Simulation summary

formula	case	functional	remark	result
amorphous Si3N4	reaction Si-N + HF → Si-F + H-N of one molecule with one Si-N bond, at one 1.63 Å bond picked for a low transition state, with the attacked Si bonded to 4 N, and the leaving N to 2 Si at an angle of 113° to the bond, in the product	r²SCAN+rVV10	a learned potential made the glass; the molecule splits at another bond first; the attacked bond doesn't fully break	Si–N distance for the scissile bond (attacked to departing atom) 1.69 Å; interatomic distance from the attacked Si center to the F of the reacting molecule 1.70 Å; F–H distance (F from the molecule, H the transferred atom) 2.08 Å; N···H distance (leaving atom to transferred atom) 1.01 Å
hydrogenated amorphous silicon carbonitride (SiCN:H) with 39% H (modelled as Si36N22C28H54)	reaction Si-N + HF → Si-F + H-N of one molecule with one Si-N bond, at one 1.72 Å bond picked as typical, with the attacked Si bonded to 3 N and 1 C, and the leaving N to 1 H and 2 Si at angles of 118° and 128° to the bond, with the molecule beside it, before it reacts	r²SCAN+rVV10	the glass is a bond-switching model	Si–N distance for the scissile bond (attacked to departing atom) 1.73 Å; interatomic distance from the attacked Si center to the F of the reacting molecule 5.68 Å; F–H distance (F from the molecule, H the transferred atom) 0.96 Å; N···H distance (leaving atom to transferred atom) 3.46 Å
a-SiN:H with 20 at.% H (Si44N62H26 model)	reaction Si-N + H2O → Si-OH + H-N of one molecule with one Si-N bond, molecule still intact beside one typical 1.76 Å bond, original first shell of the target Si: 4 N, of the leaving N: 3 Si at 120° and 122° to the bond	r²SCAN+rVV10	the glass is a bond-switching model	Si–N distance for the scissile bond (attacked to departing atom) 1.76 Å; interatomic distance from the attacked Si center to the O of the reacting molecule 4.00 Å; O–H distance (O from the molecule, H the transferred atom) 0.99 Å; N···H distance (leaving atom to transferred atom) 3.34 Å